We ran r2SCAN+rVV10 on the reaction F* + BF2* → BF3 (ligand's removal by a reducing agent's fragment; following BF3 → BF2* + F*; the grafted B is bonded to two Cu of the surface) on bare Cu(111) (0.88 nm² cell) and found that its Bader charge of the reacting B atom at the transition state is 1.75 e and its Bader charge of the reacting F atom at the transition state is -0.74 e.